Calculated properties

crystal	symmetry	system	method	remark	result
transition state of the gas-phase silylation MoO2(acac)2 + SiH2Cl2 → MoO2(SiHCl2)(acac) + Hacac	-	singlet path; Hacac: acetylacetone (enol), acac: acetylacetonate	ωB97X-D3(BJ)	-	imaginary frequency magnitude 126 cm^-1; r_Mo–Cl (extra reactant–reactant bond) 3.02 Å; Mayer bond order of the additional Mo–Cl bond between the two reactants 0.30; Hirshfeld partial charge summed over the first reactant's atoms 0.36 e
amorphous gallium-zinc oxide (2:1 Ga:Zn)	-	O atom (bonded to 3 Ga; 3.03 Å from the defect) at an O vacancy holding two H (charge +2; as one H on metal and a hydroxyl; the missing O was bonded to 2 Ga and 1 Zn; nearest metals Ga at 1.8 Å, Ga at 1.9 Å, Zn at 3.2 Å, Ga at 3.4 Å and Ga at 3.5 Å)	HSE06 on r2SCAN geometries	such values missed their lab check; a learned potential made the glass	nuclear quadrupole coupling constant C_Q of ¹⁷O -4.59 MHz
saddle point for the gas-phase Ta(C2H5)(CH3)3Cl + Zn(C2H5)2 → Ta(C2H5)2(CH3)3 + Zn(C2H5)Cl ligand-exchange reaction	-	singlet PES	ωB97X-D3(BJ)	-	imaginary frequency magnitude 75 cm^-1; Hirshfeld partial charge summed over the first reactant's atoms -0.19 e
HfO2	Pca21, No. 29	substitutional strontium on the hafnium site next to substitutional silicon on the hafnium site, charge -2, C1 symmetry, local vibrational mode: the 2nd highest of 3	r²SCAN	-	kinetic energy distribution (KED) fraction for the Si atom in the defect 0.28; fraction of the mode's kinetic energy on an O atom 1.66 Å from the defect's Si (larger fraction of 2 such atoms) 0.25; fraction of the mode's kinetic energy on an O atom 1.66 Å from the defect's Si (smaller fraction of 2 such atoms) 0.21; fraction of the mode's kinetic energy on one O atom 1.68 Å from the defect Si atom 0.08
clean (110) surface of molybdenum	-	band of the symmetric Mo-F stretch of F bonded to three Mo (one mode per cell) at the reacting site before the step F* + SiF3* → SiF4 (earlier: SiF4 dissociates at its bond to F), 1.1 nm² surface cell	GGA-PBEsol	-	bond length averaged over the stretching bonds 2.175 Å
the reaction SiH3CH3* → SiH2CH3* + H* on Ni-terminated δ-Ni2Si(100) (axes b < a < c) precovered with 2.9 PF3 per nm²	-	1.05 nm² cell	r2SCAN+rVV10//rev-vdW-DF2	the same calculation in rev-vdW-DF2 missed its lab check on clean surfaces' barriers; it may split as it lands; the layer rearranges into a higher form than its reference, and a lower one may exist	activation energy from the adsorbed reactant 0.26 eV
AlN	-	substitutional titanium on the aluminum site, net spin moment: 1 μB for charge 0, 2 μB for charge -1	DD-r2SCAN	such barriers missed their lab check, and real ones can be far lower	Eb,n (classical, CC diagram, q = 0 before capture) 0.08 eV; Eb (Marcus), electron capture, q = 0 0.06 eV
the reaction CuH* → Cu* + H* on Al/Cu-terminated η2-CuAl(001) (axes b < c < a)	-	-	RPBE//rev-vdW-DF2	-	activation energy from the adsorbed reactant 1.05 eV
gaseous AsF3	-	name: arsenic trifluoride	binary-encounter-Bethe (BEB) theory on G0W0 levels//ωB97X-D3(BJ)	not checked against measurements	electron kinetic energy at the ionisation cross-section peak (E_peak) 106 eV
the aqueous oxidation of the Si-Si bond of SiH(OSiH3)(SiH3)-SiH3 (a cluster model of silicon's native oxide) by H2O2 with F⁻	-	3 further explicit waters, etchant at 1 mol/L, its parts already together, multistep oxidation	ωB97M-V/SMD//B3LYP-D4	this method missed its lab check	Δ‡G at 25 °C (greatest increase from the reactants or any preceding local minimum) 76.9 kJ/mol; lg(k/s⁻¹) per bond from Eyring theory at 25 °C and c(preassociated etchant) = 1 mol/L -0.7
hydroxyl-covered (0001) face of alpha-Al2O3 bearing 15.3 bridged OH groups per square nanometre	-	surface O atom (bonded to H and 2 Al, and to Cr of the adsorbate; donating 2 H bonds to O; 0.2 Å above the adsorbate-free surface's top heavy atom) beside the adsorbed product of the step Cr(CO)6 → Cr(CO)5* + CO, areal coverage of 0.73 per square nanometer	r2SCAN on r2SCAN+rVV10 geometries	the product may have lower forms	O Bader charge (ground state) -1.46 e; Bader charge of O with the core hole (hole charge included) -0.92 e
chlorine-terminated Si0.5Ge0.5 (100) in the 2×1 reconstruction with singly capped dimer atoms	-	one impact of a neutral 25 eV Ne atom, at normal incidence onto a 0 K slab, aimed 0.1 Å from the highest Si, flight line 0.64 Å from Cl (height 1.9 Å above the top) and 0.10 Å from Si (at the top)	RPBE on r2SCAN geometries	not checked against measurements; one trajectory, not a mean	total-energy difference, final state (relaxed slab, departed species at rest) minus initial state (undisturbed slab, free projectile) 4.00 eV
gaseous pyrazole	-	-	binary-encounter-Bethe (BEB) theory on G0W0 levels//ωB97X-D3(BJ)	not checked against measurements	electron kinetic energy at the ionisation cross-section peak (E_peak) 77 eV
reaction Ti(N(CH3)2)3(Cp)* → Ti(N(CH3)2)2(Cp)* + N(CH3)2* on Si-terminated C54-TiSi2(111) precovered with 13.2 H per nm²	-	supercell area of 1.82 nm²	harmonic transition-state theory on optB88-vdW//rev-vdW-DF2	the same calculation in rev-vdW-DF2 missed its lab check on clean surfaces' barriers; the surface itself rearranges; the layer rearranges into a lower form than its reference; counts from the reactant's rearranged layer; the top may be too high, as its layer is in a higher form than the reactant's; the search may have missed a lower arrangement of the layer; may include a further rebuilding of the surface; may be too fast, as any rise to the separated fragments isn't counted	base-10 logarithm of the forward reaction rate constant in s⁻¹ at 200 °C -3.5; base-10 logarithm of the forward reaction rate constant in s⁻¹ at 300 °C -0.9; base-10 logarithm of the forward reaction rate constant in s⁻¹ at 400 °C 0.9
diamond (110) (H-terminated apart from the reacting site)	-	reaction C2H4(g) → C2H4* (addition to dangling bonds; one C atom bonds to each site) at two top atoms that face each other across a trough (bare C and bare C), 1.07 nm² supercell	transition-state theory on r2SCAN+rVV10	this method missed its lab check on barriers	log10 of the number of barrier crossings per second per free site from the gas at 1 Torr, 700 °C 0.9; log10 of the number of barrier crossings per second per free site from the gas at 1 Torr, 900 °C 1.2; log10 of the number of barrier crossings per second per free site from the gas at 1 Torr, 1100 °C 1.5
gas-phase reaction Hf(CH3O)3Cp + Si(OH)3(Si(OH)3) → Hf(Si(OH)3)(CH3O)2Cp + Si(OH)3(OCH3)	-	second reactant: a molecular model of an oxygen vacancy, which is an Si-Si bond; surface modeled: silica	ωB97X-D3(BJ)	-	entropy change of the reaction at 298 K and 1 bar 6.2 J/(mol K); reaction zero-point energy change ΔE_ZPE 2.5 kJ/mol
CoSi	P213, No. 198	substrate-free layer, 1.75 nm thick, parallel to the (100) plane, 32 atomic layers thick, Co/Si termination on both sides, each cut 0.87 Å above the adjacent Co/Si layer, ordered H adsorption on the top side at a coverage of 5.2 atoms/nm²	RPBE on rescaled r2SCAN geometries	functionals differ widely on its moments	electronic density of states D(EF) per atom of the conducting material 0.458 states/(eV atom)
amorphous Ga-Zn oxide (Ga:Zn = 5:1)	-	60 Ga atoms, defect-free, quenched sample 3	r²SCAN	not checked against measurements; a learned potential made the glass	average initial-state Ga 1s binding energy shift of the 38 atoms coordinated by 4 O, relative to the average over all Ga atoms 0.06 eV; average initial-state Ga 1s binding energy shift of the 20 atoms coordinated by 5 O, relative to the average over all Ga atoms -0.11 eV
amorphous multicomponent oxide with In, Ga and Zn cations in a mole ratio of 3:1:1	-	In atom (bonded to 5 O at 2.04 to 2.24 Å), quenched structure 5, no defects	HSE06 on r2SCAN geometries	such values missed their lab check, which had only other elements; a learned potential made the glass	indium-115 quadrupolar coupling C_Q 179 MHz
amorphous InGaZnO4 with 6.9 OH per nm²	-	band of the wag of CH2 bonded to C and O (mixed with the umbrella of CH3 bonded to C; 3 modes per cell) at the reacting site after the step O-H* + Si(OEt)4 → O-Si(OEt)3* + EtOH, 1.2 nm² cell	rev-vdW-DF2	not checked against measurements; one small patch, and a learned potential made the glass; the product may have lower forms	per-cell infrared absorption intensity for light polarized normal to the surface 3.0 km/mol
rutile GeO2	P42/mnm	Y on Ge's site, charge 0, spin 1/2, about Cs symmetry, nucleus: Y with 8 O at 2.05 to 3.02 Å, part of the defect, 2.3 Å from the atom with the most spin	DD-PBE0 on HSE06 geometries	-	local spin population from Voronoi analysis -0.005 electrons
sulfur-substituted Zn0.67Mg0.33O in the wurtzite structure at an anion-site concentration of 8.33%	-	fully relaxed, single Zn32Mg16O44S4 SQS	HSE06	the same calculation in r2SCAN+rVV10 missed its lab check	high-frequency relative permittivity ε∞ perpendicular to c 3.52; ε∞ parallel to c 3.61
NV	P-6m2, No. 187	Zn impurity, chemical potentials bounded by the elemental phases or spontaneous vacancy formation, competing compounds not considered	r²SCAN	this method missed its lab check; a structure wasn't relaxed in its final electronic state; this route is in doubt	activation energy for V-vacancy-mediated diffusion at equilibrium under V-rich conditions, referenced to the most stable site 6.66 eV; activation energy for N-vacancy-mediated diffusion at equilibrium under V-rich conditions, referenced to the most stable site 5.78 eV; activation energy for V-vacancy-mediated diffusion at equilibrium under N-rich conditions, referenced to the most stable site 3.95 eV; activation energy for N-vacancy-mediated diffusion at equilibrium under N-rich conditions, referenced to the most stable site 13.90 eV
amorphous In-Ga-Zn oxide (In:Ga:Zn = 2:1:3)	-	17 O atoms (those within 4 Å of the defect) at an O vacancy with one H 2.6 Å away (charge -1; as H on metal; the missing O was bonded to 3 In and 1 Zn; the metals nearest to the vacant site are In at 1.8 Å, Zn at 2.3 Å, In at 2.3 Å, In at 2.6 Å and Zn at 2.8 Å)	r²SCAN	not checked against measurements; a learned potential made the glass; it may ionize in a larger cell; metals trap two of the electrons, and in HSE06 such forms are almost never as stable as charge +1; without the cell's charged background, about 0.2 eV higher per unit of positive charge	average defect-induced change in the initial-state O 1s binding energy of the same atoms -0.09 eV